First-principles data

reaction Hf(cyclo[CCHCHCHCH])Cl3* → HfCl3* + cyclo[CCHCHCHCH]* on Hf/N-terminated HfN(100) by rev-vdW-DF2 → dTS(Hf-C), breaking bond 4.42 Å, ν_imag of the transition state (magnitude, slab frozen) 42 cm^-1, Q_ads^TS (Bader, net) -1.72 e, ZPE(TS) − ZPE(reactant state) -0.05 eV